First-principles data

We ran r2SCAN on the TiSc₄O₄Se₄(110) surface (No. 12) (10.1 Å slab) and found that its electron affinity is 5.04 eV. We ran r2SCAN on the (101) surface of Rb2ZrCl4Br2 (I4/m) (11.9 Å film) and found that its electron affinity is 3.31 eV. When a thin (010)-oriented layer of HgMgS₂ (about 9 Å thick, orientation given in the ordered crystal's axes, with lead in place of the outermost mercury) is calculated with vdW-DF3-opt1, the electron affinity is 5.02 eV. When the (010) surface of Na5InO4 (Pmmn) (7.6 Å film) is calculated with r2SCAN, the electron affinity is 1.91 eV. We ran PBEsol on the MnCs₂Cl₆(110) surface (No. 225) (10.7 Å slab) and found that its electron affinity is 5.35 eV. We ran r2SCAN+D3(BJ)-ATM on the (001) surface of Al2V2O7 (C2/c) (14.5 Å film) and found that its electron affinity is 4.96 eV. We ran HSE06 on a freestanding sheet of TiZrSe₂Te₂ and found that its electron affinity is 4.99 eV. When the Zn₂CdS₃(100) surface (No. 44) (9.7 Å slab) is calculated with HSE06, the electron affinity is 3.55 eV. We ran r2SCAN+D3(BJ) on a freestanding sheet of SnHfSSe₃ (No. 6) (3L) and found that its electron affinity is 6.18 eV. When the AlAuS₂(112̄0) surface (No. 166) (12.3 Å slab) is calculated with TASK, the electron affinity is 3.17 eV. We ran PBEsol on the RbBS₂(101̄0) surface (No. 167) (7.6 Å slab) and found that its electron affinity is 2.01 eV. We ran r2SCAN+D3(BJ) on a freestanding sheet of Mo₂SSeTe₂ (No. 8) (3L) (remark: doubtful) and found that its electron affinity is 4.32 eV.